Simulation summary

Calculations on hexagonal BiAgNa in P-6m2 with r2SCAN+rVV10 yield a net spin moment of 0.00 Bohr magnetons per atom.